compound; symmetry; case; theory; remark; result
Ca-Au-Ga-Al compound Ca2AuGa4Al3; P-4m2; 197Au Mössbauer spectroscopy; r²SCAN; -; "Mössbauer quadrupole splitting of gold -0.94 mm/s; principal EFG component V_zz at the Au site -8.85 ×10²¹ V/m²; EFG asymmetry parameter η at the Au site 0.00"
LaAlO3 glass; -; Au at an interstitial site, ⟨…⟩ over sites; HSE; "this method failed its lab check; a learned potential made the glass"; "effective U for charge state +1 2.71 eV; effective U for charge state 0 -0.89 eV"